Q: What does r2SCAN+rVV10 give for a (013)-oriented surface of monoclinic TlGa2I3 (thallium gallium iodide) (P21/m, No. 11)?
A: The IP is 5.48 eV.

Task: estimate the r²SCAN result for monoclinic CoNiSi (cobalt nickel silicide) (C2/m, No. 12).
Answer: bulk modulus B 209 GPa